orthorhombic Sr2GaPb intermetallic in Amm2, orthorhombic; r2SCAN; theoretical density: 5.55 g/cc; decomposition energy (negative if stable): 50 meV per atom; atomisation energy per atom: 2.94 eV per atom
NaGeI3 in R3c; r²SCAN+rVV10; theoretical density: 4.36 g/cc; atomisation energy per atom: 2.64 eV per atom
orthorhombic BiIO4 in C2221, orthorhombic; r²SCAN+rVV10; theoretical density: 7.30 g/cc; decomposition energy (negative if stable): 54 meV per atom; atomisation energy per atom: 3.37 eV per atom
NaSbO2 in Cc; r2SCAN; theoretical density: 4.67 g/cc; decomposition energy (negative if stable): 44 meV per atom
cubic ScNi4In intermetallic in F-43m, cubic; r2SCAN; theoretical density: 8.22 g/cc; decomposition energy (negative if stable): -54 meV per atom; atomisation energy per atom: 4.56 eV per atom; density of states at the Fermi level: 0.74 per eV per atom
TlAsS3 in P21/c; r2SCAN; theoretical density: 4.61 g/cc; decomposition energy (negative if stable): 81 meV per atom; atomisation energy per atom: 2.95 eV per atom
γ-lithium iron(III) oxide; r²SCAN+U; theoretical density: 4.40 g/cc; decomposition energy (negative if stable): -60 meV per atom [measured: LiFeO2 (cubic, Fm-3m): density = 4.368 g/cm³ (single crystal)]
monoclinic K4B10O15(OH)4 in C2/c, monoclinic; r2SCAN; theoretical density: 2.34 g/cc; decomposition energy (negative if stable): -6 meV per atom; atomisation energy per atom: 5.82 eV per atom
orthorhombic Ca2CuH3 (calcium copper hydride) in Immm, orthorhombic; r2SCAN; theoretical density: 2.90 g/cc; decomposition energy (negative if stable): 165 meV per atom; atomisation energy per atom: 2.88 eV per atom; density of states at the Fermi level: 0.22 per eV per atom
sulvanite-type Cu3TaS4 in P-43m; r2SCAN; theoretical density: 5.01 g/cc; decomposition energy (negative if stable): -64 meV per atom; atomisation energy per atom: 4.65 eV per atom
hexagonal ScAuBe intermetallic in P-62m, hexagonal; r2SCAN; theoretical density: 8.52 g/cc; decomposition energy (negative if stable): 115 meV per atom; atomisation energy per atom: 4.23 eV per atom; density of states at the Fermi level: 0.60 per eV per atom
rhombohedral CdZnTe2 (cadmium zinc telluride) in R3m, rhombohedral; r²SCAN+rVV10; theoretical density: 5.74 g/cc; decomposition energy (negative if stable): 21 meV per atom; atomisation energy per atom: 2.51 eV per atom
orthorhombic CaZn4Al intermetallic in Cmmm, orthorhombic; r2SCAN; theoretical density: 5.24 g/cc; decomposition energy (negative if stable): 11 meV per atom; atomisation energy per atom: 2.20 eV per atom; density of states at the Fermi level: 0.24 per eV per atom
tetragonal CaZrF6 (calcium hexafluorozirconate) in P42/m, tetragonal, no spin; r2SCAN; theoretical density: 3.99 g/cc; atomisation energy per atom: 5.77 eV per atom
cubic Ra2MgCl6 (radium magnesium chloride) in Fm-3m, cubic; r²SCAN+rVV10; theoretical density: 4.89 g/cc; decomposition energy (negative if stable): 5 meV per atom; atomisation energy per atom: 4.17 eV per atom
monoclinic BiSbO2I2 in Cm, monoclinic; r²SCAN+rVV10; theoretical density: 6.94 g/cc; decomposition energy (negative if stable): 34 meV per atom; atomisation energy per atom: 3.34 eV per atom
AlSiSe3 in P-31m; r²SCAN+D4; theoretical density: 4.23 g/cc; decomposition energy (negative if stable): 2 meV per atom
wolframite-type scandium tantalate; PBEsol; theoretical density: 6.95 g/cc
monoclinic Cs2ZnSiTe4 in P2/c, monoclinic; r²SCAN+rVV10; theoretical density: 4.62 g/cc; decomposition energy (negative if stable): -4 meV per atom; atomisation energy per atom: 3.03 eV per atom
hexagonal Ca10V6O25 (calcium vanadium oxide) in P-6, hexagonal; r2SCAN; theoretical density: 3.13 g/cc; decomposition energy (negative if stable): -11 meV per atom; atomisation energy per atom: 6.02 eV per atom
hexagonal Ba3Cu2Si4 (barium copper silicide) in P-62m, hexagonal; r²SCAN+rVV10; theoretical density: 4.83 g/cc; decomposition energy (negative if stable): 25 meV per atom; atomisation energy per atom: 4.25 eV per atom; density of states at the Fermi level: 0.59 per eV per atom
Mn2SeS in P4/nmm; r2SCAN; theoretical density: 4.92 g/cc; decomposition energy (negative if stable): 54 meV per atom; atomisation energy per atom: 3.96 eV per atom
GeWO4 in Cc; r²SCAN+D4; theoretical density: 6.86 g/cc
tetragonal MoGeSi in P4/nmm, tetragonal; r2SCAN; theoretical density: 7.24 g/cc; density of states at the Fermi level: 0.112 per eV per atom
rhombohedral CaIn2As2 (calcium indium arsenide) in R-3m, rhombohedral; rev-vdW-DF2; theoretical density: 5.17 g/cc; decomposition energy (negative if stable): -30 meV per atom; density of states at the Fermi level: 0.01 per eV per atom
NaReO2F4 in P-421m; r²SCAN+rVV10; theoretical density: 4.78 g/cc; decomposition energy (negative if stable): -63 meV per atom; atomisation energy per atom: 4.73 eV per atom
cubic Li2PdAs (lithium palladium arsenide) in F-43m, cubic; r2SCAN; theoretical density: 5.88 g/cc; decomposition energy (negative if stable): 10 meV per atom; atomisation energy per atom: 3.21 eV per atom; density of states at the Fermi level: 0.34 per eV per atom
tetragonal BaMg2Sn2 intermetallic in P4/nmm, tetragonal; r2SCAN; theoretical density: 4.81 g/cc; decomposition energy (negative if stable): 10 meV per atom; atomisation energy per atom: 2.96 eV per atom; density of states at the Fermi level: 0.22 per eV per atom
rhombohedral CICl3 in R3m, rhombohedral; r²SCAN+D4; theoretical density: 2.55 g/cc; decomposition energy (negative if stable): 212 meV per atom
tetragonal TlFeOF2 in P4/mmm, tetragonal; r2SCAN; theoretical density: 7.69 g/cc; decomposition energy (negative if stable): 121 meV per atom; atomisation energy per atom: 4.20 eV per atom
rhombohedral Rb2K2MgP2 (rubidium potassium magnesium phosphide) in R-3m, rhombohedral; r²SCAN+rVV10; theoretical density: 2.08 g/cc; decomposition energy (negative if stable): 92 meV per atom; atomisation energy per atom: 2.22 eV per atom
orthorhombic Sc3P (scandium phosphide) in Pnma, orthorhombic; r2SCAN; theoretical density: 3.34 g/cc; decomposition energy (negative if stable): -2 meV per atom; atomisation energy per atom: 4.76 eV per atom; density of states at the Fermi level: 0.53 per eV per atom